{"formula": "Σ13(320) Cu grain boundary with C at interstitial site 1, O at interstitial site 3 and substitutional C at the spacious site", "xc": "r²SCAN (our DFT code, on a learned potential's structure)", "grain boundary specific resistivity [fΩ m²]": 1.712}
{"formula": "Σ11(113) Rh GB with B inserted interstitially at position 1", "xc": "LDA (SIESTA, on a learned potential's structure, basis: double-ζ polarised, mesh ang: 28, transmission mesh ang: 130)", "grain boundary specific resistivity [fΩ m²]": 0.351}